DFT results

Task: estimate the DFT (r2SCAN) result for a Fe substitutional on Zn in stannite copper zinc germanium selenide (space group I4̄2m) (1 in 4).
Answer: net spin magnetic moment per cell 4 Bohr magnetons and largest local spin magnetic moment μ_spin 3.334 Bohr magnetons

Task: estimate the TASK result for a Te substitutional on Br (3-fold site) in Rb₂PoBr₆ (space group I4/m) (1 in 24).
Answer: net spin magnetic moment per cell 1.005 Bohr magnetons and largest local spin magnetic moment μ_spin 0.536 Bohr magnetons

Task: estimate the DFT (r2SCAN) result for a neutral vanadium antisite on the Sc site in ScVO₄ (scandium vanadate) (space group P2/c) (48-atom cell).
Answer: net spin magnetic moment per cell 2 Bohr magnetons and largest local spin magnetic moment μ_spin 1.381 Bohr magnetons

Q: What does DFT (r2SCAN) give for a S substitutional on F (site 2 of 4) in BaBr₂F₈ (barium tetrafluorobromate) (space group I4̄) (1 in 32)?
A: The net spin magnetic moment per cell is 1 Bohr magnetons and the largest local spin magnetic moment μ_spin is 0.491 Bohr magnetons.